DFT-PBEsol gives the neutral point defect v$_\text{Pt}$ in monoclinic K$_{2}$PtTe$_{2}$ (space group No. 12) (35-atom supercell, referenced to the pure elements) an E$_{f}$ of 1.85 eV.

Experimentally, AlSb (zincblende, F-43m) has a formation enthalpy of -50.4 kJ/mol (298.15 K). DFT-r2SCAN predicts that tetragonal aluminum antimonide (AlSb) (space group No. 136) has a formation energy of -0.19 eV per atom.

DFT-HSE06 predicts that orthorhombic SrCaMgAsSb (space group No. 36) has a unit cell dimension a of 4.502 angstrom, a unit-cell parameter b of 17.15 angstrom, a lattice parameter c of 7.677 angstrom, a calculated density of 3.908 g/cm³, an average nearest-neighbor distance ⟨d$_{NN}$⟩ of 2.865 angstrom and a shortest interatomic distance of 2.655 angstrom.

MACE-MPA-0 (machine-learned potential) gives the (100) surface of tetragonal LaBiO$_{2}$Te (space group No. 107) (8.1-Å-thick slab) a surface energy of 0.70 J/m2.

r2SCAN+D3(BJ)-ATM predicts that the point defect Sc$_\text{Sn}$ in lanthanum stannate pyrochlore (1 out of 8) has a total spin moment per cell of 1 μB and a maximum local spin moment of 0.090 μB.

r2SCAN+D3(BJ) predicts that the point defect S$_\text{O}$ in monoclinic PNO (space group No. 9) (1 out of 12) has an energy of substitution of 3.69 eV.

DFT-r2SCAN gives monoclinic Mg$_{8}$O$_{2}$AsS$_{5}$ (space group No. 8) (large pair separation) a total spin moment per cell of 2 μB, a maximum local spin moment of 0.465 μB and a binding energy E$_{b}$ of the defect pair (negative for attraction) of 0.069 eV.

DFT-r2SCAN predicts that the neutral point defect v$_\text{Ba}$ (10-fold site) in orthorhombic Ba$_{2}$As (space group No. 62) (supercell of 24 atoms) has a DOS near E$_{F}$ (about ±0.4 eV) of 0.736 states/eV per atom.

r2SCAN+rVV10 predicts that the neutral point defect La$_\text{i}$ in trigonal LaCoPoO$_{6}$ (space group No. 149) (supercell of 27 atoms) (remark: doubtful: the run may have ended in a false, metastable or unconverged electronic or spin state) has a total spin moment per cell of 13 μB and a maximum local spin moment of 3.071 μB.

rVV10 gives tetragonal Hf$_{3}$Se$_{2}$ (space group No. 139) a formation energy of -0.87 eV per atom.

DFT-r2SCAN predicts that the point defect F$_\text{N}$ in cubic Ti$_{4}$N (space group No. 221) (12.5% F doping) has a unit cell dimension a of 4.166 angstrom, an average bond length at the dopant site (6 nearest neighbors) of 2.150 angstrom and a relative change in mean atomic volume of 0.544 %.

DFT-HSE06 gives the (001) surface of Ta2WMo6 (space group C2/m) (9.8 Å film) (remark: doubtful: it includes the strain energy of another functional's geometry) a surface energy of 3.49 J/m2.

r2SCAN+rVV10 gives Mg3SSe2 (space group Cc) an electron effective mass of 0.23 m₀.

DFT-r2SCAN gives the (11-20) surface of RuIrNi2Al4 (space group R-3m) (4.1 Å film) a calculated band-gap energy of 0.00 eV.

DFT-HSE06 gives cubic BaCuSi (space group No. 198) a DOS near E$_{F}$ (about ±0.4 eV) of 0.467 states/eV per atom.

r2SCAN+D3(BJ) gives the neutral point defect v$_\text{Cl}$ in a sheet of LaH$_{2}$Cl (supercell of 72 atoms) a total spin moment per cell of 1 μB and a maximum local spin moment of 0.056 μB.

sX-LDA predicts that tetragonal MgNiN (space group No. 123) has a calculated band-gap energy of 0.00 eV.

TASK predicts that HfSc2Ru4In (space group C2/m) has a DOS near E$_{F}$ (about ±0.4 eV) of 0.647 states/eV per atom.

DFT-HSE06 predicts that the (010) surface of In3Ga2PAs4 (space group Cm) (6.2 Å film) has a surface energy of 0.63 J/m2.

SevenNet-0 (machine-learned potential) gives the (010) surface of CaIr2B2 (space group Fddd) (6.9 Å film) a surface energy of 1.43 J/m2.

optB88-vdW predicts that trigonal Ta$_{2}$MoSi$_{2}$C$_{5}$ (space group No. 156) (remark: doubtful: it includes the strain energy of another functional's geometry) has a formation energy of 0.08 eV per atom.

DFT-PBEsol predicts that a (10-10) film of Cu$_{5}$Al (~8 Å thick ({11-20} of the parent hexagonal lattice), outermost Cu replaced by Ru) has an average nearest-neighbor distance ⟨d$_{NN}$⟩ of 2.460 angstrom, a height difference Δz between the highest and lowest atoms of 6.595 angstrom and a distance from a substituent to the closest unsubstituted atom of the slab of 2.456 angstrom.

PBE0-1/3 gives monoclinic MgIn$_{2}$S$_{2}$Te$_{2}$ (space group No. 5) a θ$_{D}$ from the mean sound velocity of 197.1 K.

HSE12s gives monoclinic HgC$_{4}$N$_{2}$H$_{4}$Br$_{2}$ (space group No. 12) a calculated minimum direct energy gap of 3.632 eV.

DFT-PBEsol predicts that monoclinic ordered Hf$_{0.5}$Zr$_{0.5}$Pt$_{8}$ (space group No. 12) has an average distance between Hf and its 12 nearest neighbours of 2.779 angstrom and an average distance between Zr and its 12 nearest neighbours of 2.783 angstrom.

DFT-PBEsol gives a neutral Ir vacancy (12-fold site) in YIr6Ge3Si (space group P-6m2) (33-atom cell, from the pure elements) an E$_{f}$ of 1.12 eV.

HSE06+D3(BJ) gives a Sb-on-Mo substitution (site 2 of 2) in Mo2TiWS8 (space group #25) (1/4 substitution) (remark: doubtful: it includes the strain energy of another functional's geometry) an energy of substitution of 4.30 eV.

DFT-r2SCAN predicts that the neutral point defect v$_\text{Zr}$ (next to 12 Zr) in hexagonal YZr$_{11}$ (space group No. 191) (supercell size: 36 atoms, chemical potential limit: Zr-rich) has an E$_{f}$ of 1.17 eV.

DFT-r2SCAN gives the point defect Ni$_\text{Co}$ in monoclinic CaCoGa$_{4}$ (space group No. 11) (1 out of 4) an energy of substitution of -0.74 eV.

HISS predicts that the (010) surface of monoclinic BeZnS$_{2}$ (space group No. 8) (3.6-Å-thick slab) (remark: doubtful: it includes the strain energy of another functional's geometry) has a surface energy of 0.41 J/m2.

DFT-HSE06 predicts that B substituting for C in MnC4N6 (space group P42/mnm) (6.25% B) (remark: not the ground state) has a calculated largest gap near E$_{F}$ of 3.047 eV, a calculated HOMO-LUMO gap of 3.047 eV, a total spin moment per cell of 19 μB and a maximum local spin moment of 4.426 μB.

DFT-PBEsol gives a (010) film of InAuZrTe3 (about 8 Å thick (on the ordered crystal's own axes), with Ag for the outermost In) a DOS near E$_{F}$ (about ±0.2 eV) of 0.312 states/eV per atom.